Calculated properties

* Ca3PuS4 (space group No. 123): DFT (r2SCAN) absolute value of the spin moment μS at the Pu site (SOC included) 4.92 μB
* FeV4O12 (space group No. 1): r2SCAN+U Fe 3d orbital occupancy per atom 5.5, centroid of the occupied Fe 3d PDOS (E_VBM = 0) -5.59 eV, V 3d orbital occupancy per atom 2.9, centroid of the occupied V 3d PDOS (E_VBM = 0) -3.19 eV, O 2p orbital occupancy per atom 4.7, centroid of the occupied O 2p PDOS (E_VBM = 0) -2.26 eV
* MnFe3B4 (space group No. 25): DFT (r2SCAN) interband part of Im ε(ω) at a photon energy of 0.5 eV 47, interband part of Im ε(ω) at a photon energy of 0.75 eV 34, interband part of Im ε(ω) at a photon energy of 1 eV 28, interband part of Im ε(ω) at a photon energy of 1.25 eV 22, interband part of Im ε(ω) at a photon energy of 1.5 eV 22, interband part of Im ε(ω) at a photon energy of 2 eV 19
* TiV8 (space group No. 139): DFT (r2SCAN) bare conduction-electron plasma energy Ep 4.13 eV, lowest plasmon energy 9.41 eV, absorptance averaged over the solar spectrum in the opaque limit 35 %, visible transmittance T_vis at a film thickness of 10 nm 16 %, mean imaginary dielectric constant ε₂ due to interband transitions at wavelengths of 800 to 2500 nm 49
* Ni14RhPt (space group No. 38): DFT (r2SCAN) average net Bader charge per Ni atom 0.06 e, average net Bader charge per Rh atom -0.23 e, average net Bader charge per Pt atom -0.63 e
* Zr2Ti3Cu2 (space group R3m): DFT (r2SCAN) g(EF) 0.67 per eV per atom
* C9H13N3OSSn (space group No. 4): DFT (r2SCAN) r²SCAN bandgap excluding SOC 2.26 eV
* SrCaAg2Sb2 (space group No. 164): r2SCAN+rVV10 average net Bader charge per Sr atom 1.43 e, average net Bader charge per Ca atom 1.44 e, average net Bader charge per Ag atom -0.39 e, average net Bader charge per Sb atom -1.04 e
* Sc6CP2Se3 (space group No. 12): DFT (r2SCAN) single-crystal elastic constant C11 188 GPa, single-crystal elastic constant C12 40.2 GPa, single-crystal elastic constant C13 50.7 GPa, single-crystal elastic constant C22 196 GPa, single-crystal elastic constant C23 69.2 GPa, single-crystal elastic constant C33 182 GPa
* ZnMnHfS4 (space group Imma): DFT (r2SCAN) formation enthalpy -1.32 eV atom⁻¹
* CoFe2F8 (space group I-42m): r2SCAN+U highest spin moment in any atom-centred sphere 4.04 μB
* MnCuGa2 (space group No. 123): DFT (r2SCAN) bulk modulus B0 101 GPa